According to r2SCAN+rVV10, Ca and Hf co-doped wurtzite AlN (16.7% and 16.7% of cation sites, respectively) ((0001)-oriented film at -1% biaxial strain, single Al32Ca8Hf8N48 special quasirandom structure) has an effective coordination of N atoms of 3.5 and an average bond length of N of 1.938 Å.
According to DFT (LDA), antipolar orthorhombic (Pbca) HfO2 (clamped to the polar phase's (111) plane at 0% biaxial strain, in its own lowest orientation) (remark: not checked against measurements) has a smallest pseudocubic lattice constant of 4.959 Å, an intermediate axis length of the pseudocubic unit cell of 5.000 Å and a longest pseudocubic lattice parameter of 5.179 Å.
According to B3LYP-D4/C-PCM with no outer waters, the uncharged aqueous species [GaCl2(OH)(H2O)2] (singlet, trigonal-bipyramidal structure) has an O–H distance for the bond involving the most positive hydrogen atom of 0.973 Å, a zero-point energy (ZPE) of 172.1 kJ/mol and a coordination number of Ga of 5.
According to PBEsol ΔSCF on r2SCAN+rVV10 geometries, a surface Ru atom (bonded to H, O and 9 Ru; 1.1 Å below the adsorbate-free surface's top heavy atom; one of 3 alike) beside reacted HCl (split into Cl (on Ru) and H (on Ru)) on (2×2)-O/Ru(0001) (0.25 ML, hcp hollow) (at a coverage of 0.99/nm²) (remark: other products may be lower) has a Ru 3d5/2 binding energy (referenced to the Fermi level, calibrated to one measured line) of 280.09 eV and a Ru 3d5/2 relative binding energy (substrate line set to zero) of 0.09 eV.
According to harmonic transition-state theory on rev-vdW-DF2, the SiCl3CH2CHCH2* → CH2CHCH2* + SiCl3* reaction on silicon-terminated PtSi(011) (axes b < a < c) (remark: this method missed its lab check on barriers; a lower path, on which other bonds change too, may exist) has a log10 of the rate constant of the forward reaction in s⁻¹ at 200 °C of -2.2, a log10 of the rate constant of the forward reaction in s⁻¹ at 300 °C of 0.5, a log10 of the rate constant of the forward reaction in s⁻¹ at 400 °C of 2.5, a log10(k_rev/s⁻¹) at 300 °C, per site at unit coverages of -3.8 and a log10 of the probability of reaction per surface impingement from the gas at 300 °C of -3.7.
At the DFT-HSE06 level, the F interstitial in zinc-blende Si0.5Ge0.5 (F-43m) (an ordered alloy, charge 0, spin 1/2, about Cs symmetry, nucleus: Ge with 4 Si at 2.38 to 2.41 Å, 3.27 Å from the atom with the most spin, mean of 2 alike) (remark: this charge is never the stable one; the isotropic part lacks core polarization) shows a ⁷³Ge principal hyperfine coupling constant of smallest magnitude of -15.5 MHz, an intermediate-magnitude principal value of the ⁷³Ge hyperfine tensor of -16.4 MHz and a ⁷³Ge A-tensor eigenvalue of largest magnitude of -16.4 MHz.
At the scalar-relativistic Hartree-Fock level, the Al + Re system (two neutral atoms in free space) (lowest-energy state found, separate α and β spatial orbitals) (remark: unlike r2SCAN's) shows a number of spin-up minus spin-down electrons with the atoms 1.1 Å apart of 2 and a number of spin-up minus spin-down electrons with the atoms 1.3 Å apart of 4.
According to DD-r2SCAN, W on Ge's site in rutile GeO2 (P42/mnm) (in its lowest form at each charge) (remark: not checked against measurements) has a V_rel (q = 0) of 7.3 Å3.
According to ωB97M-V without VV10//ωB97X-D3(BJ), gaseous AlH(vinyl) (name: hydrido(vinyl)aluminium) (remark: not checked against measurements) has an α_iso (static, electronic) of 9.94 Å3.
At the transition-state theory on HSE06-D3(BJ)//r2SCAN+rVV10 level, the reaction Si(nPr)(OMe)3 → Si(nPr)(OMe)2* + OMe* (Si(nPr)(OMe)3 = trimethoxy(propyl)silane) on amorphous TiO2 surface with an OH density of 4.1 nm⁻² (1.46 nm² supercell, gas pressure 10 Pa) (remark: r2SCAN+rVV10 missed its lab check on sticking probabilities; one patch of a glass that a learned potential made) shows a log10 of the first-order rate constant for reaction of the adsorbed species, in s⁻¹, at 250 °C of 7.3.
At the one-shot HSE06 on r2SCAN+rVV10 orbitals and geometries level, an isolated slab with 7 metal-atom layers built from bulk P21/c ZrO2 in the (011) orientation (clean surface) (remark: not checked against measurements) shows a surface energy per unit area (mean of both faces) of 1.62 J m⁻² and an E_rel (reference: bulk monoclinic P21/c) of 549.6 meV per cation.
According to vdW-DF2, acetic acid adsorbed on Co(0001), with a full layer of H in fcc hollows (molecular adsorption, coverage 1.19 nm⁻²) (remark: not checked against measurements) has an E_ads (negative for stable adsorption) of -0.30 eV.